Formula; Symmetry; System; Method; Result
C2Pb3Si; P3m1; freestanding sheet, 1 monolayer; rev-vdW-DF2; "mean distance to the nearest neighbour 2.258 Å; height between the outermost atoms 9.042 Å; lattice constant a 3.378 Å"
B2CTe; -; freestanding sheet; DFT (LDA); density of states within about 0.4 eV of the Fermi level 0.248 states/eV per atom